Simulation summary

AlCoMo (space group F$\bar{4}$3m)
functional: r²SCAN
shear elastic modulus: 94 GPa
E: 242 GPa

normal spinel SnMg$_2$O$_4$ (space group Fd$\bar{3}$m)
functional: r²SCAN
shear elastic modulus: 73 GPa
E: 190 GPa